First-principles data

AlN(10-10) surface without adsorbates, reaction Al(CH3)3(g) → Al(CH3)2* + CH3* (dissociative adsorption; Al(CH3)2 goes to the N atom and CH3 to the Al atom) at two top atoms that face each other across a trough (bare Al and bare N), 1.23 nm² cell by r2SCAN+rVV10 (remark: the saddle may be that of another motion) => TS distance between the Al and N atoms that become bonded 1.86 Å, TS distance between the C and Al atoms that become bonded 2.10 Å, d(Al–C) at the TS (bond cleaved) 2.29 Å, minimum possible magnitude of the imaginary frequency at the saddle point 70 1/cm
SiO2(101) (α-cristobalite, 4.9 single silanols/nm²), reaction O-AlEt2* + N2H4 → O-AlEt(NHNH2)* + C2H6 (co-reactant's ligand exchange; following O-H* + AlEt3 → O-AlEt2* + C2H6; the grafted Al is bonded to one O and one OH of the surface), 1.63 nm² cell by r2SCAN+rVV10 => saddle-point distance R(Al···N) of the bond formed in the reaction 1.98 Å, saddle-point distance R(H···O) of the bond formed in the reaction 1.65 Å, saddle-point distance R(H···C) of the bond formed in the reaction 1.30 Å, TS bond length of the scissile N-H bond 1.06 Å, TS bond length of the scissile O-H bond 1.36 Å, TS bond length of the scissile Al-C bond 2.11 Å